Computed values

## methylated amorphous SiO2 with 2.8 Si-CH3/nm² and 1.4 OH/nm² (model of SiOCH), reaction O-H* + Ru(cymene)(chd) → O-Ru(cymene)(chd·H)* (Ru(cymene)(chd) = (1,3-cyclohexadiene)(p-cymene)ruthenium) at a full inhibitor layer of (dimethylamino)trimethylsilane (bound by SiMe3(NMe2) + H* → SiC3H9* + C2H7N; 0.7 per nm²), lateral cell area: 1.45 nm²
HSE06-D3(BJ)//r2SCAN+rVV10 results
remark: not checked against measurements; from a constrained structure, not a true saddle; one patch of a glass that a learned potential made; the slab may have a lower form
transition-state energy (relative to the separated reactants): 0.91 eV
activation barrier (from the adsorbed state): 1.80 eV
shift of the transition-state energy by the inhibitor (inhibited less uninhibited surface, each at its best site): 0.90 eV

## bare Ru(0001) slab, reaction HfCp(OMe)3 → Hf(C5H5)(OMe)2* + OMe* (HfCp(OMe)3 = (cyclopentadienyl)trimethoxohafnium) at a full inhibitor layer of butanethiol (bound by BuSH → C4H9S* + ½ H2; 5.7 per nm²), less one molecule per cell,, lateral cell area: 1.57 nm²
rev-vdW-DF2//r2SCAN+rVV10 results
remark: not checked against measurements; from a constrained structure, not a true saddle
transition-state energy (relative to the separated reactants): 3.17 eV
activation barrier (from the adsorbed state): 3.71 eV
shift of the transition-state energy by the inhibitor (inhibited less uninhibited surface, each at its best site): 5.02 eV

## bare W(110) slab, reaction Hf(NEtMe)4 → C12H31HfN4* + H* (by C-H scission; Hf(NEtMe)4 = tetrakis(ethylmethylamido)hafnium) at a full inhibitor layer of butanal (bound by butanal → C4H7O* + ½ H2; 4.0 per nm²), less one molecule per cell,, lateral cell area: 1.48 nm²
r2SCAN+rVV10 results
remark: not checked against measurements
transition-state energy (relative to the separated reactants): -0.26 eV
activation barrier (from the adsorbed state): 0.86 eV
shift of the transition-state energy by the inhibitor (inhibited less uninhibited surface, each at its best site): 3.15 eV

## amorphous Al2O3 with 7.2 OH per nm², reaction acetone → acetone* (bound by its C and its O), 1.11 nm² cell
ωB97M-V//r2SCAN+rVV10 results
remark: r2SCAN+rVV10 missed its lab check on barriers; a lower path may exist; one patch of a glass that a learned potential made; the slab has a lower form
transition-state energy (relative to the separated reactants): 0.04 eV

## bare (100) face of TiN, reaction MoOCl4 → MoOCl3* + Cl* at a full inhibitor layer of aniline (bound by aniline → C6H6N* + ½ H2; 4.5 per nm²), lateral cell area: 1.78 nm²
r2SCAN+rVV10 results
remark: not checked against measurements; an unconfirmed saddle; the top may be a constrained point on the way into the layer
transition-state energy (relative to the separated reactants): -0.55 eV
shift of the transition-state energy by the inhibitor (inhibited less uninhibited surface, each at its best site): 4.91 eV

## a-Si3N4 surface bearing 4.3 NH2 groups and 4.3 NH groups per nm², reaction [C4H8O]* + Mo(CO)6 → [C4H8O]Mo(CO)5* + CO at a full inhibitor layer of butanal (bound by butanal → C4H8O*; 0.9 per nm²), lateral cell area: 1.16 nm²
optB88-vdW//r2SCAN+rVV10 results
remark: not checked against measurements; a higher saddle may lie on the way; from a constrained structure, not a true saddle; its edge-sharing tetrahedra may be unusually reactive; one patch of a glass that a learned potential made; the slab has a lower form
transition-state energy (relative to the separated reactants): 1.69 eV
activation barrier (from the adsorbed state): 2.44 eV

## amorphous WO3 with 4.1 OH/nm² (model of the native oxide on W), reaction O-H* + MoCl5 → O-MoCl4* + HCl at a full inhibitor layer of (dimethylamino)trimethylsilane (bound by SiMe3(NMe2) + H* → SiC3H9* + C2H7N; 2.7 per nm²), less one molecule per cell,, lateral cell area: 1.46 nm²
HSE06-D3(BJ)//r2SCAN+rVV10 results
remark: not checked against measurements; from a constrained structure, not a true saddle; its electronic state is in doubt; may be too low, as electrons probably enter the slab's coarsely sampled conduction band; one patch of a glass that a learned potential made
transition-state energy (relative to the separated reactants): 0.63 eV
activation barrier (from the adsorbed state): 1.63 eV
shift of the transition-state energy by the inhibitor (inhibited less uninhibited surface, each at its best site): 0.88 eV

## bare Mo(110) slab, reaction MoOCl4 → MoCl4* + O* at a full inhibitor layer of butylphosphonic acid (bound by BuPO3H2 → PC4H10O3* + ½ H2; 5.9 per nm²), lateral cell area: 1.54 nm²
rev-vdW-DF2//r2SCAN+rVV10 results
remark: not checked against measurements; its electronic state is in doubt; other bonds change too; the inhibitors move aside, over an unknown barrier; the top may be a constrained point on the way into the layer
transition-state energy (relative to the separated reactants): 7.05 eV
shift of the transition-state energy by the inhibitor (inhibited less uninhibited surface, each at its best site): 12.71 eV

## amorphous HfO2 with 6.7 OH per nm², reaction [C6H6N]* + Hf(MeCp)2Me2 → Me* + [C6H6N]Hf(MeCp)2Me (Hf(MeCp)2Me2 = dimethylbis(methylcyclopentadienyl)hafnium) at a full inhibitor layer of aniline (bound by aniline + OH* → C6H6N* + H2O; 4.2 per nm²), 1.19 nm² cell
rev-vdW-DF2//r2SCAN+rVV10 results
remark: not checked against measurements; a higher saddle may lie on the way; from a constrained structure, not a true saddle; one patch of a glass that a learned potential made
transition-state energy (relative to the separated reactants): 1.72 eV

## bare Cu(111) slab, reaction HfCp(NMe2)3 → Hf(C5H5)(NMe2)2* + NMe2* (HfCp(NMe2)3 = (cyclopentadienyl)tris(dimethylamido)hafnium) at a full inhibitor layer of ethanethiol (bound by EtSH → C2H5S* + ½ H2; 6.1 per nm²), less one molecule per cell,, lateral cell area: 1.48 nm²
optB88-vdW//r2SCAN+rVV10 results
remark: not checked against measurements; a surface atom is drawn up, over an unknown barrier; from a constrained structure, not a true saddle
transition-state energy (relative to the separated reactants): 1.61 eV
activation barrier (from the adsorbed state): 2.59 eV
shift of the transition-state energy by the inhibitor (inhibited less uninhibited surface, each at its best site): 2.00 eV

## bare Pt(111) slab, reaction [C5H6O2]H* + MoO2Cl2 → [C5H6O2]MoOCl2(OH)* at a full inhibitor layer of acetylacetone (enol) (bound by Hacac → C5H7O2* + ½ H2; 2.4 per nm²), lateral cell area: 1.67 nm²
r2SCAN+rVV10 results
remark: not checked against measurements
transition-state energy (relative to the separated reactants): -0.12 eV
activation barrier (from the adsorbed state): 0.65 eV
reaction energy (from the separated reactants to the adsorbed products): -1.01 eV

## Cu2O(100) with 5.6×10¹⁴ cm⁻² bridging OH (copper native oxide model), reaction O-H* + HfCl4 → O-HfCl3* + HCl at a full inhibitor layer of ethanol (bound by EtOH + OH* → C2H5O* + H2O; 5.6 per nm²), less one molecule per cell,, lateral cell area: 1.43 nm²
rev-vdW-DF2//r2SCAN+rVV10 results
remark: not checked against measurements
transition-state energy (relative to the separated reactants): 0.16 eV
activation barrier (from the adsorbed state): 0.81 eV
shift of the transition-state energy by the inhibitor (inhibited less uninhibited surface, each at its best site): 0.68 eV
reaction energy (from the separated reactants to the adsorbed products): -0.22 eV
reaction energy (from the separated reactants to the separated products): -0.03 eV